| crystal | space group | functional | remark | enthalpy of mixing ΔH_mix from the Fm-3m end members Ba2SrMnO6 and Ba2SrMnS6 [meV/atom] |
|---|---|---|---|---|
| tetragonal Ba2SrMnSO5 | I4mm, #107 | PBEsol | doubtful: the cell and its end members may not have kept one structure | 11.96 |